Simulation summary

When Mo(C6H6)2* on Si-terminated t-MoSi2(112) is calculated with detailed balance with unit sticking on r²SCAN+rVV10//rev-vdW-DF2 (remark: the same calculation in rev-vdW-DF2 missed its lab check on binding energies), the log10 of the desorption rate constant in s⁻¹ at 200 °C is 5.9, the log10 of the desorption rate constant in s⁻¹ at 300 °C is 7.7 and the log10 of the desorption rate constant in s⁻¹ at 400 °C is 9.0.
When SiO on Ru(10-11) is calculated with detailed balance with unit sticking on r²SCAN+rVV10//rev-vdW-DF2 (remark: the same calculation in rev-vdW-DF2 missed its lab check on binding energies), the log10 of the desorption rate constant in s⁻¹ at 200 °C is -25.7, the log10 of the desorption rate constant in s⁻¹ at 300 °C is -18.3 and the log10 of the desorption rate constant in s⁻¹ at 400 °C is -13.2.